DFT results

formula  case  theory  remark  result
formation of the SeF3⁺/O⁻ ion pair in electron collisions with free SeOF3 molecules  -  B2GP-PLYP-D3(BJ)//ωB97X-D3(BJ)  not checked against measurements  thermochemical threshold energy at 0 K 9.99 eV
oxidative attack of H2O2 on the Si–Si bond of Si(SiH3)2(OH)–SiH3 (a cluster representing silicon) in water  extra explicit H2O: 3, etchant: 1 mol/L, reaction type: multistep oxidation  r²SCAN-D4/SMD//B3LYP-D4  this method missed its lab check  Gibbs energy barrier at 25 °C (largest rise from the reactants or any minimum reached first) 67.1 kJ/mol; log10 of the Eyring rate per bond in s⁻¹ (25 °C, 1 mol/L of etchant) 1.0
amorphous In-Ga-Zn oxide (In:Ga:Zn = 4:2:3)  O atom (bonded to 2 In and 1 Ga; 2.53 Å from the defect) at interstitial H (charge -1; as H on metal; nearest metals In at 1.8 Å, In at 2.2 Å, Zn at 2.4 Å, In at 2.5 Å and In at 3.1 Å)  r²SCAN  such values missed their lab check; a learned potential made the glass; usually not the lowest form at this charge  quadrupole coupling C_Q of ¹⁷O 5.15 MHz; field-gradient asymmetry η 0.42
gas-phase reaction Zr(OMe)4 → Zr(OMe)3 + OMe  -  a collision-limit estimate on ωB97M-V//PBE0-D3(BJ)  not checked against measurements  log10 of an upper bound on the high-pressure rate constant in s⁻¹ (200 °C) -31.3; log10 of an upper bound on the high-pressure rate constant in s⁻¹ (300 °C) -22.3; log10 of an upper bound on the high-pressure rate constant in s⁻¹ (400 °C) -15.9
substitutional iridium on an tantalum site in a-Ta40W35Si25  averaged over sites  RPBE on r²SCAN geometries  not checked against measurements; a learned potential made the glass; only 2 sites gave a value; sites were chosen for an easy hop of the host's atom  binding energy to a neighbouring Ta vacancy (positive if they attract) -0.06 eV; barrier to hop into a neighbouring Ta vacancy 0.91 eV; activation energy of the vacancy hop relative to Ta's own (barrier difference less binding) 0.13 eV
the aqueous equilibrium [Cd(OH)2(H2O)3] ⇌ [Cd(OH)3(H2O)]⁻ + H2O + H⁺  -  ωB97M-V/SMD//B3LYP-D4 with no outer waters and a literature proton hydration energy  this method missed its lab check; the method's mean absolute error on like measurements is 4.1 log units  pKa at 25 °C 12.6; standard Gibbs energy of reaction at 25 °C 71.9 kJ/mol
CH2* → CH* + H* step on the Ni-terminated δ-Ni2Si(100) slab (axes b < a < c)  -  rev-vdW-DF2  this method missed its lab check  activation barrier from the adsorbed reactant 0.86 eV
production of OH⁻ plus IrO(OH) by dissociative attachment of a free electron to vapor-phase IrO(OH)2  -  ωB97M-V//ωB97X-D3(BJ)  not checked against measurements  thermochemical threshold energy at 0 K 1.25 eV